Calculated properties

Calculations on a neutral missing hafnium atom in a sheet of HfSnS₂Se₂ (36-site supercell) with PBE (remark: doubtful) yield a work function Φ of 6.0 eV.